Formula, Symmetry, System, Functional, V/N [A^3/atom]
ScNbMoGa, P4mm, -, HSE06, 17.6
RbMgSbI₆, No. 149, at 4 GPa, r2SCAN, 37.6
ordered Ba₀.₅Ca₀.₅Ag₂S₂, No. 12, -, MS-B86bl, 22.9
MgSnN₂, No. 156, -, PET-OMAD-S (machine-learned potential), 14.0